Simulation summary

| formula | symmetry | method | m(La) [Bohr magnetons] |
|---|---|---|---|
| Ca₂LaPt | Pnma, no. 62 | r²SCAN | 0.08 |